Calculations on the (110) surface of CuNbO3 (C2/m) (on: cation) with r2SCAN yield an E_ads (CO, metal/metalloid ion site) of -0.37 eV, an E_ads (H2O, metal/metalloid ion site) of -0.72 eV and a ΔΔE_ads(CO − H2O) at a metal/metalloid ion site of 0.34 eV.